Calculated properties

Q: What does hybrid DFT (HSE06) give for the (110) surface of tetragonal Zr₂Ni₂GeSb (space group I4̄2d) (t_film = 4.2 Å)?
A: The work function is 3.8 eV.

Task: estimate the PBEsol+DMFT result for rhombohedral La₂MnGaO₆ (space group R3̄).
Answer: long-time d-shell moment in the paramagnet (maximum over sites) 3.839 Bohr magnetons and largest instantaneous d-electron local moment 3.925 Bohr magnetons

Task: estimate the PBEsol+D3(BJ) result for hexagonal Mg₃CuAl₃Ge₂ (space group P6̄2m).
Answer: enthalpy of formation -0.2 eV per atom

Task: estimate the SevenNet-l3i5 (machine-learned potential) result for trigonal Y₃PS₂ (space group P3̄m1).
Answer: cell volume per atom 22 A^3/atom

Task: estimate the r2SCAN+rVV10 result for a neutral Ge-on-Ni antisite defect (next to 1 Ge, 4 Ni and 5 Si) in monoclinic Ni₃GeSi₂ (space group P2₁/m) (24-atom simulation cell).
Answer: electronic density of states near the Fermi level (within about 0.4 eV) 0.400 states/eV per atom

Task: estimate the DFT (PBEsol) result for a neutral Zr-on-Ru antisite in Zr2RuZn3 (space group R-3m) (24-atom cell, from the pure elements).
Answer: ΔE_f 1.0 eV

Q: What does HISS give for the (112̄0) surface of trigonal Ru₄RhNi (space group P3m1) (t_film = 4.0 Å)?
A: The electronic density of states near the Fermi level (within about 0.2 eV) is 0.719 states/eV per atom.

Q: What does DFT (LDA) give for Ta at the Nb position (6-fold site) in Dion–Jacobson phase CsSr₂Nb₃O₁₀ (1/6 substitution) (remark: doubtful: it includes the strain energy of another functional's geometry)?
A: The substitution energy E_sub is -0.5 eV.

Task: estimate the RS-DDH result for monoclinic Ag₂In₂SSe₃ (space group C2).
Answer: theoretical largest gap near E_F 1.014 eV and theoretical E_gap (HOMO-LUMO) 1.014 eV

Task: estimate the hybrid DFT (HSE06) result for the (110) surface of Ni2AuCu (space group P4mm) (3.8 Å film) (remark: doubtful: it includes the strain energy of another functional's geometry).
Answer: surface energy per unit area 1.0 J/m^2

Task: estimate the DFT (PBEsol) result for Hf4InGaC2 (space group C2/m).
Answer: enthalpy of formation -0.8 eV per atom

Q: What does DFT (r2SCAN) give for a neutral Ca vacancy (site 3 of 5) in SrCa11 (space group P4/mmm) (24-atom cell)?
A: The electronic density of states near the Fermi level (within about 0.4 eV) is 1.128 states/eV per atom.